Calculations on scandium at the hafnium position (ScHf) in ordered Hf0.5Zr0.5O2 (Pc, #7) (polar orthorhombic phase, Hf and Zr in alternate (001) planes, charge 0, spin 1/2, about C1 symmetry, nucleus: O with 2 Zr at 2.11 to 2.22 Å, 1 Hf at 2.12 Å and 1 Sc at 2.32 Å, 2.77 Å from the atom with the most spin) with DD-PBE0 on HSE06 geometries (remark: a lower, rearranged state exists) yield a ¹⁷O A_iso of -3.83 MHz, an anisotropic ¹⁷O hyperfine coupling constant b (A∥ = a + 2b) of -4.18 MHz, a ¹⁷O NQCC of -1.49 MHz and a net unpaired spin inside the atomic Voronoi polyhedron of 0.022 electrons.
Calculations on Ru on Al's site in α-Al2O3 (R-3c) (charge -2, spin 1/2, about C1 symmetry, nucleus: O with 3 Al at 1.79 to 1.95 Å and 1 Ru at 2.14 Å, 2.14 Å from the atom with the most spin, mean of 2 alike) with DD-PBE0 on HSE06 geometries (remark: this charge is never the stable one) yield a ¹⁷O A_iso of -8.09 MHz, an anisotropic ¹⁷O hyperfine coupling constant b (A∥ = a + 2b) of -1.56 MHz, a ¹⁷O NQCC of 2.34 MHz and a net unpaired spin inside the atomic Voronoi polyhedron of 0.005 electrons.
With PBEsol on HSE06 geometries, we obtain for vanadium (V, which isn't a vacancy) on Hf's site in monoclinic HfO2 (P21/c) (charge -2, spin 3/2, about C1 symmetry, nucleus: O with 2 Hf at 1.96 to 2.06 Å and 1 V at 2.04 Å, 2.04 Å from the atom with the most spin) a ¹⁷O A_iso of 3.76 MHz, an anisotropic ¹⁷O hyperfine coupling constant b (A∥ = a + 2b) of -0.90 MHz, a ¹⁷O NQCC of 0.42 MHz and a net unpaired spin inside the atomic Voronoi polyhedron of 0.043 electrons.
With r2SCAN on HSE06 geometries, we obtain for tellurium at the oxygen position (TeO) in monoclinic zirconia (charge -1, spin 1/2, on the O site with 3 Zr at a mean 2.09 Å, about C1 symmetry, nucleus: O with 4 Zr at 2.14 to 2.23 Å, 2.14 Å from the atom with the most spin) (remark: in a test radical the isotropic part was over 25% off the all-electron value) a ¹⁷O A_iso of -0.97 MHz and an anisotropic ¹⁷O hyperfine coupling constant b (A∥ = a + 2b) of -2.92 MHz.
With PBEsol on HSE06 geometries, we obtain for Li on Ga's site next to N on O's site in β-Ga2O3 (C2/m) (charge +2, spin 1/2, on the Ga site with 4 O at a mean 1.84 Å and the O site with 3 Ga at a mean 1.87 Å, about C1 symmetry, nucleus: O with 1 N at 1.34 Å, 1 Li at 1.88 Å and 1 Ga at 2.15 Å, 1.34 Å from the atom with the most spin) a ¹⁷O A_iso of -8.29 MHz, an anisotropic ¹⁷O hyperfine coupling constant b (A∥ = a + 2b) of -33.5 MHz, a ¹⁷O NQCC of -12.3 MHz and a net unpaired spin inside the atomic Voronoi polyhedron of 0.194 electrons.